Compound; Space group; Theory; Result
V2CrSe2S4; #7; r2SCAN+rVV10; net moment 0.00 μB per atom
PuCuKTe3; #63; r2SCAN+rVV10; sizes of spin moments (with spin-orbit coupling, Pu) 4.34 μB
Nb3CS3; P21/m; HSE06; calculated band gap 0.00 eV
V4YCa3O12; #6; r2SCAN+U; "electrons per atom (filled shells, Y 4d) 1.1; band centre from the Fermi level (filled shells, Y 4d) -4.98 eV; electrons per atom (filled shells, V 3d) 3.0; band centre from the Fermi level (filled shells, V 3d) -4.04 eV; electrons per atom (filled shells, O 2p) 5.0; band centre from the Fermi level (filled shells, O 2p) -4.46 eV"